{"compound": "adsorbate-free Mo (110) facet", "system": "C atom (in CH3N; bonded to 3 H and N) of the adsorbed product of the step NMe2* → NMe* + CH3* (earlier: NMe2 is adsorbed alone), surface coverage 0.89 nm⁻²", "method": "r2SCAN on r2SCAN+rVV10 geometries", "remark": "the product may have lower forms", "ground-state q_Bader(C) [e]": 0.36, "net Bader charge of the core-ionized carbon atom, core-hole charge included [e]": -0.77, "Bader electron gain ΔN of the adsorbate in response to core ionization (overestimates the transferred charge)": 0.54}
{"compound": "amorphous 1:1:4 indium-gallium-zinc oxide", "system": "O atom (bonded to 1 In, 1 Ga and 2 Zn at 1.84 to 2.24 Å), pristine structure from quench run 1", "method": "r2SCAN with semicore states", "remark": "such values missed their lab check; a learned potential made the glass", "oxygen-17 quadrupolar coupling C_Q [MHz]": -1.85}